compound & case & theory & remark & infrared intensity (per cell, field normal to the surface) [km/mol] \\
\hline
amorphous SiO$_2$ with a surface OH density of 4.1 nm⁻² & band of the torsion of CH3 bonded to C (mixed with the Hf-N stretch of N bonded to two C and Hf; one mode per cell) at the reacting site after the step (O)2Hf(NEtMe)2* + H2O → (O)2Hf(NEtMe)(OH)* + HNEtMe (earlier: Hf(NEtMe)4 binds at O-H and loses NEtMe as HNEtMe, then the grafted group loses NEtMe as HNEtMe to another O-H), 1.5 nm² cell & rev-vdW-DF2 & not checked against measurements; one small patch, and a learned potential made the glass; the product may have lower forms & 0.1 \\